Calculated properties

crystal; symmetry; method; electron effective mass m* [m0]
La2Hf2O7; C2/m; r2SCAN; 0.52